Calculated properties

We ran harmonic transition-state theory on optB88-vdW//rev-vdW-DF2 on hydrogen abstraction from CH₃CH₂OH* by iPr-amd* yielding CH₃CH₂O* and HiPr-amd* on the (0001) surface of cobalt (HiPr-amd: N,N'-diisopropylacetamidine, iPr-amd: N,N'-diisopropylacetamidinate) (remark: the same calculation in rev-vdW-DF2 missed its lab check on barriers) and found that its log10(kf/s⁻¹) at 200 °C, per site at unit coverages is 10.8, its log10(kf/s⁻¹) at 300 °C, per site at unit coverages is 10.9, its log10(kf/s⁻¹) at 400 °C, per site at unit coverages is 10.9 and its log₁₀(k_−1/s⁻¹), reverse step, per site with θ = 1 for each reacting adsorbate, T = 300 °C is 8.8.
We ran harmonic transition-state theory on RPBE//rev-vdW-DF2 on SiCl₃I* dissociation to SiCl₂I* + Cl* on the NiSi(111) surface exposing both Ni and Si (remark: the reactant is unbound in this method, so this means little) and found that its log₁₀ of the forward rate constant kf (s⁻¹) at 200 °C is 3.6, its log₁₀ of the forward rate constant kf (s⁻¹) at 300 °C is 5.3 and its log₁₀ of the forward rate constant kf (s⁻¹) at 400 °C is 6.5.
We ran harmonic transition-state theory on RPBE//rev-vdW-DF2 on the elementary step MoCl₄* + SiCl₃* → MoCl₃* + SiCl₄* on Si-terminated Mo₃Si(110) (remark: further bonds break past the saddle) and found that its log10(kf/s⁻¹) at 200 °C, per site at unit coverages is -1.9, its log10(kf/s⁻¹) at 300 °C, per site at unit coverages is 0.7, its log10(kf/s⁻¹) at 400 °C, per site at unit coverages is 2.5 and its log₁₀(k_−1/s⁻¹), reverse step, per site with θ = 1 for each reacting adsorbate, T = 300 °C is 2.9.
When loss of one I atom from adsorbed Al(C₂H₅)₃I to the surface, forming Al(C₂H₅)₃* and I*, on Al-terminated Al₃Ta(110) is calculated with harmonic transition-state theory on rev-vdW-DF2 (remark: this method missed its lab check on barriers; only an estimate, as no saddle converged), the log₁₀ of the forward rate constant kf (s⁻¹) at 200 °C is 9.5, the log₁₀ of the forward rate constant kf (s⁻¹) at 300 °C is 10.1, the log₁₀ of the forward rate constant kf (s⁻¹) at 400 °C is 10.5 and the log₁₀(k_−1/s⁻¹), reverse step, per site with θ = 1 for each reacting adsorbate, T = 300 °C is 7.3.
When the reaction H₂* + Cl* → HCl* + H* on Co/Si-terminated CoSi(100) is calculated with harmonic transition-state theory on RPBE//rev-vdW-DF2 (remark: no saddle was found on the path), the log10(kf/s⁻¹) at 200 °C, per site at unit coverages is 2.2, the log10(kf/s⁻¹) at 300 °C, per site at unit coverages is 4.3, the log10(kf/s⁻¹) at 400 °C, per site at unit coverages is 5.8 and the log₁₀(k_−1/s⁻¹), reverse step, per site with θ = 1 for each reacting adsorbate, T = 300 °C is 13.0.
When AlHI₂* dissociation to AlHI* + I* on the Al₃Sc(111) surface exposing both Al and Sc is calculated with harmonic transition-state theory on r²SCAN+rVV10//rev-vdW-DF2 (remark: the same calculation in rev-vdW-DF2 missed its lab check on barriers), the log₁₀ of the forward rate constant kf (s⁻¹) at 200 °C is 11.0, the log₁₀ of the forward rate constant kf (s⁻¹) at 300 °C is 11.2, the log₁₀ of the forward rate constant kf (s⁻¹) at 400 °C is 11.4, the log₁₀(k_−1/s⁻¹), reverse step, per site with θ = 1 for each reacting adsorbate, T = 300 °C is 9.5 and the log10 of the reaction probability per gas-surface collision at 300 °C is 0.0.
We ran harmonic transition-state theory on rev-vdW-DF2 on the surface reaction chd(ads) → cyclo[CH₂CHCHCHCHCH](ads) + H(ads) on Rh(111) (chd: 1,3-cyclohexadiene) (remark: this method missed its lab check on barriers; the saddle is mainly another motion than the bond's breaking) and found that its log₁₀ of the forward rate constant kf (s⁻¹) at 200 °C is 10.2, its log₁₀ of the forward rate constant kf (s⁻¹) at 300 °C is 10.7, its log₁₀ of the forward rate constant kf (s⁻¹) at 400 °C is 11.1, its log₁₀(k_−1/s⁻¹), reverse step, per site with θ = 1 for each reacting adsorbate, T = 300 °C is 4.3 and its log10 of the reaction probability per gas-surface collision at 300 °C is 0.0.
We ran harmonic transition-state theory on optB88-vdW//rev-vdW-DF2 on cyclo[CCHCHCHCHCH]* ⟶ cyclo[CCCHCHCHCH]* + H* on RuAl(100) with Al termination (remark: the same calculation in rev-vdW-DF2 missed its lab check on barriers) and found that its log₁₀ of the forward rate constant kf (s⁻¹) at 200 °C is 0.0, its log₁₀ of the forward rate constant kf (s⁻¹) at 300 °C is 2.2, its log₁₀ of the forward rate constant kf (s⁻¹) at 400 °C is 3.7 and its log₁₀(k_−1/s⁻¹), reverse step, per site with θ = 1 for each reacting adsorbate, T = 300 °C is 3.5.
When the reaction Ti(N(CH3)2)2(NH)Cl* → Ti(N(CH3)2)2NCl* + H* on N/Ti-terminated TiN(100) is calculated with harmonic transition-state theory on rev-vdW-DF2 (remark: this method missed its lab check on barriers), the log₁₀ of the forward rate constant kf (s⁻¹) at 200 °C is -3.0, the log₁₀ of the forward rate constant kf (s⁻¹) at 300 °C is -0.3, the log₁₀ of the forward rate constant kf (s⁻¹) at 400 °C is 1.7 and the log₁₀(k_−1/s⁻¹), reverse step, per site with θ = 1 for each reacting adsorbate, T = 300 °C is 6.8.
We ran harmonic transition-state theory on rev-vdW-DF2 on the reaction HCl* + O* → OH* + Cl* on Ru/Si-terminated CsCl-type RuSi(110) (remark: this method missed its lab check on barriers) and found that its log10(kf/s⁻¹) at 200 °C, per site at unit coverages is 11.4, its log10(kf/s⁻¹) at 300 °C, per site at unit coverages is 11.4, its log10(kf/s⁻¹) at 400 °C, per site at unit coverages is 11.5 and its log₁₀(k_−1/s⁻¹), reverse step, per site with θ = 1 for each reacting adsorbate, T = 300 °C is 6.1.
We ran harmonic transition-state theory on rev-vdW-DF2 on COH(ads) → OH(ads) + C(ads) on Ru(101̄1) (remark: this method missed its lab check on barriers) and found that its log₁₀ of the forward rate constant kf (s⁻¹) at 200 °C is 2.2, its log₁₀ of the forward rate constant kf (s⁻¹) at 300 °C is 4.0, its log₁₀ of the forward rate constant kf (s⁻¹) at 400 °C is 5.3 and its log₁₀(k_−1/s⁻¹), reverse step, per site with θ = 1 for each reacting adsorbate, T = 300 °C is -2.5.
We ran harmonic transition-state theory on RPBE//rev-vdW-DF2 on cleavage of chlorine from surface-bound SiCl₃, with SiCl₂ and Cl both staying adsorbed, on tetragonal MoSi₂(112) terminated by silicon and found that its log₁₀ of the forward rate constant kf (s⁻¹) at 200 °C is 6.0, its log₁₀ of the forward rate constant kf (s⁻¹) at 300 °C is 7.1, its log₁₀ of the forward rate constant kf (s⁻¹) at 400 °C is 7.9 and its log₁₀(k_−1/s⁻¹), reverse step, per site with θ = 1 for each reacting adsorbate, T = 300 °C is 5.9.
When the reaction Al(CH3CH(CH3)O)(C2H5)2* → Al(CH3CH(CH3)O)(C2H5)* + C2H5* on Al-terminated γ-TiAl(110) is calculated with harmonic transition-state theory on optB88-vdW//rev-vdW-DF2 (remark: the same calculation in rev-vdW-DF2 missed its lab check on barriers), the log₁₀ of the forward rate constant kf (s⁻¹) at 200 °C is 12.3, the log₁₀ of the forward rate constant kf (s⁻¹) at 300 °C is 12.4, the log₁₀ of the forward rate constant kf (s⁻¹) at 400 °C is 12.4, the log₁₀(k_−1/s⁻¹), reverse step, per site with θ = 1 for each reacting adsorbate, T = 300 °C is 10.8 and the log10 of the reaction probability per gas-surface collision at 300 °C is 0.0.
When the reaction Mo((CH3)3CNH)N* → MoN* + (CH3)3CNH* on Mo/N-terminated β-Mo2N(001) is calculated with harmonic transition-state theory on optB88-vdW//rev-vdW-DF2 (remark: the same calculation in rev-vdW-DF2 missed its lab check on barriers; no saddle, as the path falls straight to the products), the log₁₀ of the forward rate constant kf (s⁻¹) at 200 °C is 2.3, the log₁₀ of the forward rate constant kf (s⁻¹) at 300 °C is 4.0, the log₁₀ of the forward rate constant kf (s⁻¹) at 400 °C is 5.2 and the log₁₀(k_−1/s⁻¹), reverse step, per site with θ = 1 for each reacting adsorbate, T = 300 °C is 9.8.
We ran harmonic transition-state theory on rev-vdW-DF2 on the surface reaction N(CH₃)₃_ads → CH₃N(CH₂)CH₃_ads + H_ads on single-crystal Ir(111) (remark: this method missed its lab check on barriers) and found that its log₁₀ of the forward rate constant kf (s⁻¹) at 200 °C is 5.9, its log₁₀ of the forward rate constant kf (s⁻¹) at 300 °C is 7.1, its log₁₀ of the forward rate constant kf (s⁻¹) at 400 °C is 7.9, its log₁₀(k_−1/s⁻¹), reverse step, per site with θ = 1 for each reacting adsorbate, T = 300 °C is 3.7 and its log10 of the reaction probability per gas-surface collision at 300 °C is 0.0.
We ran harmonic transition-state theory on r²SCAN+rVV10//rev-vdW-DF2 on the reaction Ir(acac)(CO)2* → Ir(acac)(CO)* + CO* on Si-terminated IrSi(011) (axes b < a < c) precovered with 6.4 Cl per nm² (1.57 nm² cell, acac: acetylacetonate) (remark: the same calculation in rev-vdW-DF2 missed its lab check on clean surfaces' barriers; the surface itself rearranges; the layer rearranges into a higher form than its reference, and a lower one may exist; may be too fast, as any rise to the separated fragments isn't counted) and found that its log₁₀ of the forward rate constant kf (s⁻¹) at 200 °C is 8.8, its log₁₀ of the forward rate constant kf (s⁻¹) at 300 °C is 9.5, its log₁₀ of the forward rate constant kf (s⁻¹) at 400 °C is 10.0 and its decadic logarithm of the reactive sticking coefficient at 300 °C in the absence of blocking by the layer is 0.0.